Simulation summary

| Formula | Symmetry | System | Functional | Distance from the K atom to its nearest neighbour, O (charge +1) [Å] |
|---|---|---|---|---|
| MgZnO₂ | Pmc2₁ | potassium interstitial, an ordered alloy | DD-RSH-CAM | 2.27 |